Computed values

## Sn3HfS8 (No. 1), neutral Sn-site vacancy (V_{Sn}) (site 2 of 3), 24-atom cell
DFT-LDA results
remark: doubtful
total magnetic moment per cell: 0.125 μ_B
largest on-site spin moment: 0.043 μ_B

## NbW2Si6 (C2/m), (100) surface, 12.0 Å film
DFT (PBE) results
work function: 4.32 eV

## K2AlInTe4 (I-42m)
PET-OMAD-S (machine-learned potential) results
volume per atom: 32.2 Å³/atom

## VNbN2 (No. 25)
r2SCAN meta-GGA results
heat of formation: -1.31 eV/atom

## KI (Pm-3m)
PET-MAD-S 1.6+D3(BJ) (machine-learned potential) results
heat of formation: -1.89 eV/atom
expt.: KI (Fm-3m): formation enthalpy -327.65 kJ/mol (298 K)

## CdPdO3 (No. 9)
SevenNet-l3i5+D3(BJ) (machine-learned potential) results
compression modulus: 92 GPa

## B2 PdCu (Pm-3m), (110) surface, 10.5 Å film
DFT-LDA results
remark: doubtful
electronic density of states near the Fermi level (within about 0.2 eV): 0.754 states/eV per atom

## MoZrCS (No. 187), P-on-S substitution (P_{S}) (next to 6 Mo), 25% P
DFT (PBEsol) results
electronic density of states near the Fermi level (within about 0.4 eV): 0.472 states/eV per atom